{"formula": "calcium nickel phosphide (CaNi₂P₂)", "sg": "#139", "case": "(101) facet, P-terminated, with Ni beneath", "xc": "r2SCAN", "out-of-plane displacement of outer phosphorus atoms (positive away from the slab centre) [Å]": -0.01}